Calculated properties

Cu2CdGeSe4 (copper cadmium germanium selenide) (space group #7), Ag replacing Cd, 1 out of 4 | r2SCAN+rVV10 (remark: doubtful: it includes the strain energy of another functional's geometry) | energy of substitution: 1.11 eV
SnTiBa2O6 (space group #225), neutral Ti self-interstitial, 40 atoms/cell | HLE16 (remark: doubtful) | total spin moment per cell: 0.063 Bohr magnetons
AsO2 (arsenic dioxide), Se replacing O (site 1 of 3) in a sheet, 1 out of 16 | optPBE-vdW (remark: doubtful: it includes the strain energy of another functional's geometry) | energy of substitution: 1.77 eV
In2Co, thin film exposing the (101) face, ~8 Å thick, outermost Co replaced by Ir | HSE06 | calculated band gap: 0.00 eV